DFT results

At the scalar-relativistic ωB97M-V level, the Ca–Pd pair (neutral atoms, isolated) (lowest electronic state found, relative to the separate atoms) (remark: not checked against measurements) shows a pair potential V(r) at r = 0.25 Å of 9573.2 eV, a pair potential V(r) at r = 0.3 Å of 6389.3 eV, a pair potential V(r) at r = 0.35 Å of 4312.6 eV, a pair potential V(r) at r = 0.4 Å of 3010.0 eV, a pair potential V(r) at r = 0.45 Å of 2172.0 eV and a pair potential V(r) at r = 0.5 Å of 1606.8 eV.

According to scalar-relativistic Hartree-Fock, the Be–La pair (neutral atoms, isolated) (lowest electronic state found, relative to the separate atoms) (remark: not checked against measurements) has a pair potential V(r) at r = 0.9 Å of 83.59 eV, a pair potential V(r) at r = 1 Å of 57.43 eV, a pair potential V(r) at r = 1.1 Å of 39.36 eV, a pair potential V(r) at r = 1.2 Å of 26.87 eV, a pair potential V(r) at r = 1.3 Å of 18.42 eV and a pair potential V(r) at r = 1.4 Å of 12.82 eV.

At the scalar-relativistic MP2 level, the F–Br pair (neutral atoms, isolated) (lowest electronic state found, relative to the separate atoms) (remark: not checked against measurements) shows a pair potential V(r) at r = 0.45 Å of 878.4 eV, a pair potential V(r) at r = 0.5 Å of 650.0 eV, a pair potential V(r) at r = 0.6 Å of 377.3 eV, a pair potential V(r) at r = 0.7 Å of 223.2 eV, a pair potential V(r) at r = 0.8 Å of 128.9 eV and a pair potential V(r) at r = 0.9 Å of 72.91 eV.

According to scalar-relativistic ωB97M-V, an isolated pair of neutral Sn and Ta atoms (lowest electronic state found, relative to the separate atoms) (remark: not checked against measurements) has a pair potential V(r) at r = 0.9 Å of 439.1 eV and a pair potential V(r) at r = 1 Å of 278.1 eV.

According to scalar-relativistic MP2, the F–Tl pair (neutral atoms, isolated) (lowest electronic state found, relative to the separate atoms) (remark: not checked against measurements) has a pair potential V(r) at r = 0.6 Å of 630.5 eV, a pair potential V(r) at r = 0.7 Å of 367.4 eV and a pair potential V(r) at r = 0.8 Å of 222.1 eV.

According to scalar-relativistic CCSD(T), the Ga–Cs pair (neutral atoms, isolated) (lowest electronic state found, relative to the separate atoms) (remark: not checked against measurements) has a pair potential V(r) at r = 0.45 Å of 3358.3 eV, a pair potential V(r) at r = 0.5 Å of 2422.7 eV, a pair potential V(r) at r = 0.6 Å of 1363.3 eV, a pair potential V(r) at r = 0.7 Å of 815.0 eV, a pair potential V(r) at r = 0.8 Å of 495.1 eV and a pair potential V(r) at r = 0.9 Å of 304.2 eV.

At the scalar-relativistic CCSD(T) level, an isolated pair of neutral Zn and Hf atoms (lowest electronic state found, relative to the separate atoms) (remark: not checked against measurements; lacks spin-orbit coupling, which matters here) shows a pair potential V(r) at r = 1.6 Å of 12.87 eV, a pair potential V(r) at r = 2.4 Å of 0.138 eV and a pair potential V(r) at r = 2.6 Å of -0.174 eV.

At the scalar-relativistic LDA level, an isolated pair of neutral Cr and Co atoms (lowest electronic state found, relative to the separate atoms) (remark: not checked against measurements) shows a pair potential V(r) at r = 1.8 Å of -2.519 eV and a pair potential V(r) at r = 2 Å of -2.458 eV.

According to scalar-relativistic PBE0, the Co–Rb pair (neutral atoms, isolated) (lowest electronic state found, relative to the separate atoms) (remark: not checked against measurements) has a pair potential V(r) at r = 0.25 Å of 10206.9 eV, a pair potential V(r) at r = 0.3 Å of 6757.1 eV, a pair potential V(r) at r = 0.35 Å of 4469.4 eV, a pair potential V(r) at r = 0.4 Å of 3078.2 eV, a pair potential V(r) at r = 0.45 Å of 2208.0 eV and a pair potential V(r) at r = 0.5 Å of 1617.3 eV.

According to scalar-relativistic ωB97M-V, the Kr–Ag pair (neutral atoms, isolated) (lowest electronic state found, relative to the separate atoms) (remark: not checked against measurements) has a pair potential V(r) at r = 2.2 Å of 1.488 eV, a pair potential V(r) at r = 2.4 Å of 0.705 eV, a pair potential V(r) at r = 2.6 Å of 0.335 eV, a pair potential V(r) at r = 2.8 Å of 0.153 eV and a pair potential V(r) at r = 3 Å of 0.062 eV.

At the scalar-relativistic LDA level, the V–Zn pair (neutral atoms, isolated) (lowest electronic state found, relative to the separate atoms) (remark: not checked against measurements) shows a pair potential V(r) at r = 0.6 Å of 610.2 eV, a pair potential V(r) at r = 0.7 Å of 348.4 eV, a pair potential V(r) at r = 0.8 Å of 212.0 eV, a pair potential V(r) at r = 0.9 Å of 132.9 eV, a pair potential V(r) at r = 1 Å of 84.09 eV and a pair potential V(r) at r = 1.1 Å of 53.24 eV.

At the scalar-relativistic LDA level, an isolated pair of neutral N and Ag atoms (lowest electronic state found, relative to the separate atoms) (remark: not checked against measurements) shows a pair potential V(r) at r = 0.45 Å of 911.1 eV, a pair potential V(r) at r = 0.5 Å of 675.9 eV, a pair potential V(r) at r = 0.6 Å of 369.8 eV, a pair potential V(r) at r = 0.7 Å of 205.3 eV, a pair potential V(r) at r = 0.8 Å of 117.8 eV and a pair potential V(r) at r = 0.9 Å of 69.58 eV.